DFT results

| compound | system | functional | remark | result |
|---|---|---|---|---|
| a-InZnO (In:Zn = 5:1) | metal atom (of those within 4 Å) whose 1s level changes most at interstitial H (charge +1) | r²SCAN | such values missed their lab check, which had only other elements; a learned potential made the glass; some sites include a lasting rearrangement of the glass | size of the quadrupole coupling C_Q of ¹¹⁵In (mean over 21 sites where that is In) 212 MHz; size of the quadrupole coupling C_Q of ¹¹⁵In (lowest of 21 sites where that is In) 71 MHz; size of the quadrupole coupling C_Q of ¹¹⁵In (highest of 21 sites where that is In) 326 MHz; scatter (1σ) of the size of the quadrupole coupling C_Q of ¹¹⁵In (over 21 sites where that is In) 80 MHz; size of the quadrupole coupling C_Q of ¹¹⁵In (mean over the 3 sites where it's bonded to 4 O) 231 MHz; size of the quadrupole coupling C_Q of ¹¹⁵In (mean over the 11 sites where it's bonded to 5 O) 253 MHz |
| a-InGaO (In:Ga = 2:1) | nearest metal to an H on metal at interstitial H (charge -1) | LAK on r2SCAN geometries | such values missed their lab check, which had only other elements; a learned potential made the glass; some sites include a lasting rearrangement of the glass; most sites probably have a lower form | size of the quadrupole coupling C_Q of ¹¹⁵In (mean over 21 sites where that is In) 244 MHz; size of the quadrupole coupling C_Q of ¹¹⁵In (lowest of 21 sites where that is In) 90 MHz; size of the quadrupole coupling C_Q of ¹¹⁵In (highest of 21 sites where that is In) 444 MHz; scatter (1σ) of the size of the quadrupole coupling C_Q of ¹¹⁵In (over 21 sites where that is In) 90 MHz; size of the quadrupole coupling C_Q of ¹¹⁵In (mean over the 4 sites where it's bonded to 4 O and 1 H) 221 MHz; size of the quadrupole coupling C_Q of ¹¹⁵In (mean over the 14 sites where it's bonded to 5 O and 1 H) 244 MHz |